{"formula": "Si on Hf's site near the interface of Hf0.5Zr0.5O2/SiO2 on Si(001)", "case": "0.8 Å into the amorphous SiO2 from interface 2, the first interface of SiO2 with Hf0.5Zr0.5O2, at a site bonded to 5 O", "xc": "HSE", "remark": "one site in one model; shallow levels aren't counted; includes a wider rearrangement of the stack", "stable charge across the gap of Si [e]": 0.00}
{"formula": "a Si dangling bond (backed by two N and one O) with P in place of the Si near the interface of Si2N2O on Si(001)", "case": "3.4 Å into the amorphous Si2N2O from interface 2", "xc": "r²SCAN", "remark": "one site in one model; shallow levels aren't counted", "stable charge across the gap of Si [e]": 0.00}
{"formula": "interstitial O near the interface of nitrided SiO2 on Si(110)", "case": "9.4 Å into the Si from interface 2, bonded to 2 Si at charge 0", "xc": "TASK", "remark": "one site in one model; shallow levels aren't counted", "stable charge across the gap of Si [e]": 0.00}
{"formula": "interstitial O near the interfaces of ZrO2 on an interfacial SiO2 layer on Si(001)", "case": "1.5 Å into the amorphous SiO2 from interface 3, the second interface of SiO2 with ZrO2, bonded to 1 O + 1 Si at charge 0, bonded to 2 Si at charge -2", "xc": "r²SCAN", "remark": "one site in one model; shallow levels aren't counted", "stable charge across the gap of Si [e]": -2}